Task: estimate the r²SCAN+U+rVV10 shifted to the HSE06 gap result for KAlVBr6 (P-31c, No. 163).
Answer: threshold energy for direct absorption of 1 per micrometer 3.85 eV, computed absorption onset relative to the band gap 0.24 eV, threshold energy for direct absorption of 10 per micrometer 4.02 eV, direct optical absorption coefficient α at λ = 589 nm 0.00 per μm and photovoltaic efficiency limit of a 0.5 μm film from direct optical transitions 0.2 %

Q: What does r²SCAN+U shifted to the HSE06 gap give for NaMgMn2O4 (P-1, No. 2)?
A: The threshold energy for direct absorption of 1 per micrometer is 3.22 eV, the computed absorption onset relative to the band gap is 0.41 eV, the threshold energy for direct absorption of 10 per micrometer is 4.96 eV, the direct optical absorption coefficient α at λ = 589 nm is 0.00 per μm and the photovoltaic efficiency limit of a 0.5 μm film from direct optical transitions is 2.2 %.

Task: estimate the r²SCAN+U shifted to the HSE06 gap result for K2CoF5 (Pmmm, No. 47).
Answer: threshold energy for direct absorption of 1 per micrometer 4.79 eV, computed absorption onset relative to the band gap 0.73 eV, threshold energy for direct absorption of 10 per micrometer 4.83 eV, direct optical absorption coefficient α at λ = 589 nm 0.00 per μm and photovoltaic efficiency limit of a 0.5 μm film from direct optical transitions 0.0 %

Q: What does r²SCAN shifted to the HSE06 gap give for Li4DyTm3S8 (R-3m, No. 166) (remark: 4f levels left out)?
A: The threshold energy for direct absorption of 1 per micrometer is 3.97 eV, the computed absorption onset relative to the band gap is 1.05 eV, the threshold energy for direct absorption of 10 per micrometer is 4.03 eV, the direct optical absorption coefficient α at λ = 589 nm is 0.00 per μm and the photovoltaic efficiency limit of a 0.5 μm film from direct optical transitions is 0.1 %.

Q: What does r²SCAN+U shifted to the HSE06 gap give for MgMn2V2O8 (Amm2, No. 38)?
A: The threshold energy for direct absorption of 1 per micrometer is 3.50 eV, the computed absorption onset relative to the band gap is 0.12 eV, the threshold energy for direct absorption of 10 per micrometer is 3.58 eV, the direct optical absorption coefficient α at λ = 589 nm is 0.00 per μm and the photovoltaic efficiency limit of a 0.5 μm film from direct optical transitions is 1.2 %.

Q: What does r²SCAN shifted to the HSE06 gap give for tetragonal LiErO2 (remark: 4f levels left out)?
A: The threshold energy for direct absorption of 1 per micrometer is 6.05 eV, the computed absorption onset relative to the band gap is 0.09 eV, the threshold energy for direct absorption of 10 per micrometer is 6.89 eV, the direct optical absorption coefficient α at λ = 589 nm is 0.00 per μm and the photovoltaic efficiency limit of a 0.5 μm film from direct optical transitions is 0.0 %.

Task: estimate the r²SCAN shifted to the HSE06 gap result for Sr2InTaO6 (P21/c).
Answer: threshold energy for direct absorption of 1 per micrometer 6.17 eV, computed absorption onset relative to the band gap 0.30 eV, threshold energy for direct absorption of 10 per micrometer 6.30 eV, direct optical absorption coefficient α at λ = 589 nm 0.00 per μm and photovoltaic efficiency limit of a 0.5 μm film from direct optical transitions 0.0 %

Task: estimate the r²SCAN shifted to the HSE06 gap result for Li2Ti2O5 (C2/m).
Answer: threshold energy for direct absorption of 1 per micrometer 5.08 eV, computed absorption onset relative to the band gap 0.04 eV, threshold energy for direct absorption of 10 per micrometer 5.36 eV, direct optical absorption coefficient α at λ = 589 nm 0.00 per μm and photovoltaic efficiency limit of a 0.5 μm film from direct optical transitions 0.0 %